We ran DFT-r2SCAN on Ti₂Ni₃Si₄ [Cmce, no. 64] and found that its mean interband ε2 from 800 to 2500 nm is 34.
When C₃H₆F₃O₃SSe₂ [P1̄, no. 2] is calculated with r2SCAN+rVV10 shifted to the HSE06 gap, the refractive index at 589 nm (at 45° from c) is 1.71, the refractive index at 589 nm (at 45° from a) is 2.32 and the refractive index at 589 nm (at 9° from b) is 3.01.
We ran r2SCAN+rVV10 on Sr₂Pd [C2/m, no. 12] and found that its states at the Fermi level per eV per atom of its element (Sr 4d) is 0.49 and its states at the Fermi level per eV per atom of its element (Pd 4d) is 0.075.
When Ni7Si2Sb [I4/mmm] is calculated with DFT-r2SCAN, the unscreened plasma energy of free electrons is 4.16 eV, the least unscreened plasma energy over polarisations is 4.09 eV, the lowest plasmon is 18.65 eV, the plasmonic quality −ε1/ε2 at 633 nm is 0.34, the sunlight absorbed by an opaque piece is 40 % and the daylight through a 10 nm film is 28 %.
When MgMn₄Rh₅ [P4/mmm, no. 123] is calculated with DFT-r2SCAN, the mean Bader charge (Mg) is 1.58 e, the mean Bader charge (Mn) is 0.82 e and the mean Bader charge (Rh) is -0.97 e.
When Sb2Br9 [P-3m1] is calculated with r2SCAN+rVV10, the energy of formation is -0.36 eV/atom.
When Ag₅Al [P2/m, no. 10] is calculated with DFT-r2SCAN, the states at the Fermi level is 0.26 per eV per atom.
We ran DFT-r2SCAN on Sr₆(BP₄O₁₆)(PO₄) [I4̄c2, no. 120] and found that its elastic constant (C11) is 117 GPa, its elastic constant (C12) is 47.0 GPa, its elastic constant (C13) is 49.4 GPa, its elastic constant (C33) is 148 GPa, its elastic constant (C44) is 36.9 GPa and its elastic constant (C66) is 29.5 GPa.
We ran r2SCAN+rVV10 on NaClO₄·2H₂O [P1̄, no. 2] and found that its elastic constant (C24) is 0.4 GPa, its elastic constant (C25) is -2.6 GPa, its elastic constant (C26) is 0.5 GPa, its elastic constant (C34) is 2.9 GPa, its elastic constant (C35) is 0.4 GPa and its elastic constant (C36) is -0.4 GPa.
When Ta₅W₃ [Cmmm, no. 65] is calculated with DFT-r2SCAN, the interband ε2 (0.5 eV) is 56, the interband ε2 (0.75 eV) is 18, the interband ε2 (1 eV) is 12, the interband ε2 (1.25 eV) is 12, the interband ε2 (1.5 eV) is 15 and the interband ε2 (2 eV) is 14.
When Cu₂SnP₂ [P3̄m1, no. 164] is calculated with DFT-r2SCAN, the volume is 16.8 Å³/atom.
We ran DFT-r2SCAN on RhIr₂Pt [R3m, no. 160] and found that its absorption of a small sphere in water (400 to 700 nm) is 7.3 μm²/μm³ and its absorption of a small sphere in water (700 to 1350 nm) is 1.5 μm²/μm³.
We ran DFT-r2SCAN on MnNb₂Te₄ [C2/m, no. 12] (remark: metallic, and in good metals electrons carry most of the heat) and found that its bulk over shear modulus is 2.03, its longitudinal sound speed is 3.74 km/s, its transverse sound speed is 2.04 km/s, its mean sound speed is 2.27 km/s, its Debye temperature is 232 K and its minimum lattice thermal conductivity is 0.51 W/(m K).
We ran r2SCAN + spin-orbit coupling on half-Heusler LiAlGe and found that its r2SCAN gap with the coupling is 0.23 eV.
We ran DFT-r2SCAN on the 119Sn Mössbauer parameters of Li₂Sn₂S₃ [C2/m, no. 12] and found that its isomer shift against CaSnO3 or SnO2 (Sn) is 3.52 mm/s, its quadrupole splitting (Sn) is 1.27 mm/s, its field gradient Vzz (Sn) is -15.3 ×10²¹ V/m² and its field gradient's asymmetry (Sn) is 0.00.
When SrAg₂P₂ [I4/mmm, no. 139] is calculated with DFT-r2SCAN, the unscreened plasma energy of free electrons is 2.61 eV, the least unscreened plasma energy over polarisations is 2.20 eV, the lowest plasmon is 13.93 eV, the sunlight absorbed by an opaque piece is 62 %, the daylight through a 10 nm film is 38 % and the width of hyperbolic range is 0.00 eV.